{"compound": "In8SeSTe6", "space_group": "Cmm2", "method": "MS2", "remark": "doubtful: the gap is so narrow that the bands may be crossed or inverted", "computed band gap [eV]": 0.0}